First-principles data

Calculations on MoCo6Ga (space group P4/mmm, #123) with PBEsol yield a C33 of 392.2 GPa, a C44 of 197.1 GPa, an ω_max(Γ) of the simulation cell of 283.3 cm^-1, a Poisson's ratio (Hill) of 0.276, an aggregate compressional wave velocity VP of 6.739 km s⁻¹ and a polycrystalline shear wave velocity of 3.749 km s⁻¹.
With TASK, we obtain for In5Ga2P7 (space group R3m) a calculated bandgap energy of 1.44 eV.
Calculations on KAuC2 (space group P4/mmm, #123) with GW (G₀W₀@r2SCAN) yield a calculated bandgap energy of 3.37 eV.
With PBEsol+U, we obtain for NiWO4 (space group P2/c) (remark: not the ground state) a magnetization M of 0.33 Bohr magnetons per atom.
Calculations on CdCP2 (space group P21/c, #14) (on the lattice of HgCP2) with r2SCAN+rVV10 yield a mean NN distance of 1.855 Å and a mean distance d_avg of the 2 nearest atoms from the Cd site of 2.551 Å.
With PBEsol, we obtain for ordered Ga0.25Al0.75Sb0.75As0.25 (space group Pmm2, #25) a volume per atom of 27.4 Å^3/atom.
Calculations on Hf2Ge (space group I4/mcm, #140) (+4.5% shear strain between [001] and [110]) with r2SCAN yield an electronic density of states near the Fermi level (within about 0.2 eV) of 0.328 states/eV per atom, a strain energy per atom of 14.43 meV/atom and a shearing stress of 5.353 GPa.
With PET-OMat-S+D3(BJ) (machine-learned potential), we obtain for Mg6TeS5 (space group Cm, #8) a lowest Γ-point phonon frequency excluding acoustic modes (imaginary reported as negative) of 82.90 cm^-1.
With MACE-MPA-0 (machine-learned potential), we obtain for scandium tantalate (space group I-4m2, #119) a G_Hill of 55.53 GPa, an E_VRH of 149.8 GPa, a C11 of 337.2 GPa, a C12 of 103.9 GPa, a C13 of 116.4 GPa and a C33 of 189.5 GPa.
Calculations on calcium peroxide (space group Immm, #71) with optB88-vdW yield a volume per atom of 13.0 Å^3/atom.
With r2SCAN, we obtain for Si4CGe3 (space group Amm2) a calculated bandgap energy of 0.00 eV.
Experiment gives BaAl2O4 (P63) a band gap of 5.8 eV (approximate). With MS2, we obtain for barium aluminate (space group P6322, #182) a calculated minimum direct energy gap of 4.486 eV.
With r2SCAN+D3(BJ), we obtain for H2InBr5 (space group P1) a calculated density of 3.754 g/cm³, a mean NN distance of 1.920 Å, a cell parameter a of 5.430 Å, a b-axis length of 6.902 Å, a lattice parameter c of 7.089 Å and an average first-shell bond length around the Br site of 2.042 Å.
With optPBE-vdW, we obtain for TaNbNi (space group P4/nmm, #129) an electronic density of states near the Fermi level (within about 0.4 eV) of 0.881 states/eV per atom.
With LDA, we obtain for Nb4AuSiC2 (space group P-6m2, #187) a calculated bandgap energy of 0.00 eV.
With LDA, we obtain for HfSnPtSe6 (space group R3, #146) a calculated bandgap energy of 0.57 eV.
With HSE06, we obtain for RbPCl3F (space group P1, #1) (on the lattice of RbAsCl3F) a calculated minimum direct energy gap of 5.141 eV.
With PBEsol, we obtain for ordered AlAs0.8Sb0.2 (space group I-4m2, #119) (+1% uniaxial strain along [001]) (remark: without LO-TO splitting) a highest phonon wavenumber at q = 0 (without LO–TO splitting) of 374 cm^-1.
Calculations on NbMo2 (space group Cmcm, #63) with TM yield a calculated bandgap energy of 0.00 eV.
Calculations on RuAl2 (space group I4/mmm, #139) (-2.25% uniaxial strain along [110]) with r2SCAN yield a strain energy per atom of 6.967 meV/atom and a σ (uniaxial, tension positive) of -7.401 GPa.
With optB88-vdW, we obtain for PtPdAgIn (space group Cmm2, #35) an electronic density of states near the Fermi level (within about 0.4 eV) of 0.296 states/eV per atom.
Calculations on silicon phosphide (space group C2/m, #12) (+3% uniaxial strain along [010]) with PET-MAD-S 1.6+D3(BJ) (machine-learned potential) yield a strain energy per atom of 8.353 meV/atom and a σ (uniaxial, tension positive) of 4.310 GPa.
Calculations on Ga2CO (space group P-4m2, #115) with SCAN+rVV10 yield a volume per atom of 12.0 Å^3/atom.
Calculations on PdAuIn2 (space group P-3m1, #164) with OFR2 yield a volume per atom of 20.8 Å^3/atom.